DFT results

Cu₅Co₉ in Amm2, biaxial ε_∥ = +3.6%, (001) plane / PBEsol / density of electronic states g(E) within roughly 0.4 eV on either side of the Fermi level: 1.028 states/eV per atom / spin polarisation near the Fermi level: -65.37 % / largest local magnetic moment (spin contribution): 1.618 Bohr magnetons / average in-plane normal stress (+ tensile, − compressive): 11.18 GPa
Ti₆C₅S in C2/m, under an applied pressure of 9 GPa / MS2 / density of electronic states g(E) within roughly 0.4 eV on either side of the Fermi level: 0.273 states/eV per atom
Zn₁₀PdNi in Imm2 / r2SCAN / density of electronic states g(E) within roughly 0.4 eV on either side of the Fermi level: 0.274 states/eV per atom
C₁₈H₈N₄Te₂ in C2/m, biaxial ε_∥ = -2%, (001) plane / r2SCAN+D3(BJ) / density of electronic states g(E) within roughly 0.4 eV on either side of the Fermi level: 0.135 states/eV per atom / total energy per atom referenced to zero strain: 1.252 meV/atom / average in-plane normal stress (+ tensile, − compressive): -1.005 GPa